Computed values

[r2SCAN meta-GGA] Ni at the Σ5 (210)[001] symmetric tilt grain boundary in fcc Rh, substituting for Rh, 6.19 solute atoms per nm² (remark: the solute changed the boundary's structure; the functionals differ on the solute's moment): magnetic moment of the Ni solute = 0.76 μB